Computed values

hydrogenated amorphous silicon carbonitride (SiCN:H) with 39% H (modelled as Si36N22C28H54), reaction Si-CH3 + HBr → Si-Br + CH4 of one molecule with one Si-CH3 bond, at one 1.86 Å bond picked as typical, with the attacked Si bonded to 2 N and 2 C, and the leaving C to 3 H and 1 Si at angles of 110°, 111° and 112° to the bond | rev-vdW-DF2 on r2SCAN+rVV10 geometries (remark: not checked against measurements; the glass is a bond-switching model) | reactant complex energy with respect to the isolated molecule and the empty glass -0.28 eV
porous low-k organosilicate glass (SiCOH) with two methyl groups per three Si atoms (simulated as Si₂₇C₁₈O₄₅H₅₄), reaction Si-CH3 + H2O → Si-OH + CH4 of one molecule with one Si-CH3 bond, a single 1.83 Å bond, picked for its low TS energy, between the attacked Si (bound to 3 O, 1 C) and the leaving C (bound to 3 H, 1 Si, angles to the bond 110°, 110°, 112°) | r2SCAN+rVV10 (remark: not checked against measurements; the glass is a bond-switching model) | reactant complex energy with respect to the isolated molecule and the empty glass -0.37 eV
amorphous SiC:H dielectric whose H atomic fraction is 42% (represented by Si₄₀C₄₄H₆₀), reaction Si-Si + NH3 → Si-NH2 + H-Si of one molecule with one Si-Si bond, local environment of one typical 2.33 Å bond: 1 H, 1 C and 2 Si around the attacked Si, 3 C and 1 Si around the departing Si, with angles of 99°, 103° and 114° to the bond at the latter | r2SCAN on r2SCAN+rVV10 geometries (remark: not checked against measurements; the glass is a bond-switching model; other bonds change too) | reactant complex energy with respect to the isolated molecule and the empty glass 1.36 eV
amorphous Si₂₈B₂₄N₅₄C₈H₁₀ cell representing SiBCN with 8 at.% H, reaction Si-N + H2O → Si-OH + H-N of one molecule with one Si-N bond, one bond chosen for a low-lying TS, d(Si–N) = 1.84 Å, ∠Si–N–Si = 108° and 129° from this bond, 4 N on the attacked Si, 3 Si on the leaving N | PBE0-D3(BJ) on r2SCAN+rVV10 geometries (remark: not checked against measurements; the glass is a bond-switching model; this glass's gap and easiest reactions may be those of defects) | reactant complex energy with respect to the isolated molecule and the empty glass -0.83 eV
borophosphosilicate glass with three B and two P to 14 Si (modelled as Si28B6P4O75), reaction Si-O + H2 → Si-H + H-O of one molecule with one Si-O bond, at one 1.62 Å bond picked as typical, with the attacked Si bonded to 4 O, and the leaving O to 2 Si at an angle of 136° to the bond | rev-vdW-DF2 on r2SCAN+rVV10 geometries (remark: not checked against measurements; the glass is a bond-switching model) | reactant complex energy with respect to the isolated molecule and the empty glass 0.25 eV
vitreous SiO₂, reaction Si-O + H2O → Si-OH + H-O of one molecule with one Si-O bond, single typical site: bond length 1.62 Å, Si under attack with 4 O neighbors, departing O with 2 Si neighbors and a bond angle of 128° | rev-vdW-DF2 on r2SCAN+rVV10 geometries (remark: not checked against measurements; a learned potential made the glass) | reactant complex energy with respect to the isolated molecule and the empty glass -0.26 eV